Computed values

As1 N50 Ta29 (Cm) was studied in r2SCAN meta-GGA, where its formation enthalpy equals -1.20 eV per atom.
BaAc4NiS4 (Cmcm) was studied in DFT (PBEsol), where its formation enthalpy equals -1.70 eV per atom.